Calculations on Rb2Th2P3F (R-3m) with DFT-r2SCAN (remark: without LO-TO splitting) yield a highest Γ-point phonon frequency of 283 1/cm.
Calculations on Sr2LaF7 (No. 79) with DFT-r2SCAN yield a mean atomic volume of 15.0 Å^3/atom.
With r²SCAN+rVV10, we obtain for trititanium pentaoxide (No. 12) a formation energy per atom of -3.22 eV atom⁻¹. Experimentally, Ti3O5 (monoclinic, C2/m) has a formation enthalpy of -2461 kJ/mol (298 K).
Calculations on Hf2RuPdSn2 (No. 115) with DFT-r2SCAN yield a mean atomic volume of 21.2 Å^3/atom.
Calculations on caesium magnesium fluoride (No. 221) with DD-r²SCANH with spin-orbit coupling yield a smallest vertical gap relative to the band gap Eg, both from DD-r2SCANH of 0.06 eV.
With phonons alone in PBEsol, at 300 K, we obtain for Th3C2N (No. 164) an electron mean free path at 300 K of 3.5 nm.
Calculations on Li2BeCl4 (No. 121) with DFT-r2SCAN yield a hydrostatic piezoelectric coefficient dh of 0.0 pC/N, a largest shear piezoelectric strain constant of 18.9 pC/N and a highest piezoelectric coupling k² for thickness-shear vibration of 4.4 %.
Calculations on layered α-lithium aluminium oxide with DFT-r2SCAN yield a crystal density of 3.42 g/cc, a signed distance to the hull of all other phases (positive above) of -83 meV per atom and an energy of cohesion of 5.68 eV atom⁻¹. Experimentally, LiAlO2 (R-3m) has a density of 3.4 g/cm³ (α, theoretical density).
With DFT-r2SCAN, we obtain for CsTa(BO3)2 (No. 166) a crystal density of 5.01 g/cc, a signed distance to the hull of all other phases (positive above) of 19 meV per atom and an energy of cohesion of 6.58 eV atom⁻¹.
With optB86b-vdW, we obtain for Bi2ClF5 (Cm) a magnetic moment of 0.00 Bohr magnetons per atom.
Calculations on SrCaTi2O6 (No. 31) (treated as non-magnetic) with DFT-r2SCAN yield a crystal density of 4.58 g/cc and an energy of cohesion of 6.47 eV atom⁻¹.
Calculations on osmium diselenide (No. 58) with DFT-r2SCAN yield a magnetic moment of 0.00 Bohr magnetons per atom.